optB88-vdW//rev-vdW-DF2 predicts that the *Al(CH3CH(CH2)CH3)2 + *RuCl4 → *Al(CH3CH(CH2)CH3)2Cl + *RuCl3 step over the Al–Ru-terminated RuAl (110) facet (remark: the same calculation in rev-vdW-DF2 missed its lab check) has a barrier height from the separately adsorbed reactants of 0.82 eV.

DFT-r2SCAN predicts that Hf<sub>0.5</sub>Zr<sub>0.5</sub>O<sub>2</sub> (polar orthorhombic, No. 29) doped with Y and Ta on 6.25% and 6.25% of the cation sites respectively (in-plane cell vectors of the polar phase's (001) plane scaled by -2% biaxial strain, own orientation of lowest energy, one special quasi-random Hf<sub>14</sub>Zr<sub>14</sub>Y<sub>2</sub>Ta<sub>2</sub>O<sub>64</sub> cell) (remark: not checked against measurements) has an energy difference from the polar Pca2_1 film, E − E<sub>film</sub>(Pca2_1) of -21.5 meV per formula unit.

r²SCAN+rVV10 gives the reaction O-Al(NMe2)2* + NH3 → O-Al(NH2)(NMe2)* + HNMe2 (co-reactant's ligand exchange; following O-H* + Al(NMe2)3 → O-Al(NMe2)2* + HNMe2; the grafted Al is bonded to one O and one OH of the surface) on SiO<sub>2</sub>(101) (α-cristobalite, 4.9 single silanols/nm²) (lateral cell size 1.63 nm²) (remark: the saddle covers only a later part of the step) a TS bond length of the new Al-N bond of 1.88 Å, a TS bond length of the new H-O bond of 1.22 Å, a TS bond length of the new H-N bond of 1.03 Å, a saddle-point distance R(N···H) of the bond broken in the reaction of 1.26 Å, a saddle-point distance R(O···H) of the bond broken in the reaction of 3.88 Å and a saddle-point distance R(Al···N) of the bond broken in the reaction of 1.99 Å.

DD-PBE0 on HSE06 geometries gives aluminum on the silicon site adjacent to scandium on the silicon site in 4H-SiC in No. 186 (4H polytype, charge -1, spin 1/2, on the hexagonal site of Si and the quasi-cubic site of Si, about Cs symmetry, nucleus: C with 4 Si at 1.87 to 1.91 Å, 2.81 Å from the atom with the most spin, mean of 2 alike) a ¹³C isotropic hyperfine parameter a<sub>iso</sub> of 15.4 MHz, a ¹³C anisotropic hyperfine parameter b (A∥ = a + 2b) of 6.46 MHz and a Voronoi spin population of the atom of 0.058 electrons.